DFT results

formula	space group	method	remark	E_f [eV/atom]
S4Se2W3	Cm, monoclinic	r2SCAN+rVV10	doubtful: it includes the strain energy of another functional's geometry	-0.8